Ti23RuO48 (No. 8) by r2SCAN+U → V/N 12.0 A^3/atom
β-SnF2 (P212121) by r2SCAN → mass per unit volume 4.75 g/cm^3, signed distance to the hull of all other phases (positive above) 8 meV/atom, E_coh 4.07 eV/atom [measured: SnF2 (C2/c): density = 4.85 g/cm³ (293 K), cohesive energy = 3.81 eV per atom (heats of formation)]
RbBa3Ir6O19 (No. 146), neutral missing Rb atom by r2SCAN → net magnetic moment of the vacancy supercell relative to the pristine supercell 0.48 Bohr magnetons
MoGa6Al7Sb6As7S (No. 146) by r2SCAN+rVV10 → rigidity modulus 22 GPa, Young modulus 58 GPa
LiZn4AlSi6S6 (No. 36) by PBEsol → rigidity modulus 35 GPa, Young modulus 90 GPa
KTi20O8N16 (No. 164) by r2SCAN → V/N 11.2 A^3/atom
CsScAl4CTe2Se4 (No. 119) by r2SCAN → magnetic moment 0.00 μB per atom
Hg2Ru2O7 (No. 227), neutral missing O atom by r2SCAN → net magnetic moment of the vacancy supercell relative to the pristine supercell 0.00 Bohr magnetons
Mg2Hf5O12 (P1), (111) surface by r2SCAN → specific surface energy 1.20 J/m²
Na2Ba2YB3N6 (110) surface (No. 69) by r2SCAN → specific surface energy 0.88 J/m²
trirutile-type Al2TeO6 by HSE06 → ΔEf -2.22 eV/atom
TlNdSe2 (No. 166) by r2SCAN → rigidity modulus 23 GPa, Young modulus 58 GPa
Zr7Pb3C4H4 (No. 164) by PBEsol → ΔEf -0.75 eV/atom
Sc2Se3 (R-3m) by r2SCAN+rVV10 → rigidity modulus 22 GPa, Young modulus 55 GPa
Hf5Zr6N15 (No. 12) by r2SCAN → K0 193 GPa
MnRuIrSn (P42/mmc) by r2SCAN (remark: with spin-orbit coupling) → signed distance to the hull of all other phases (positive above) 38 meV/atom